* tetragonal Ca1 Pb1 Te2 (#123): HSE06 computed band gap 1.40 eV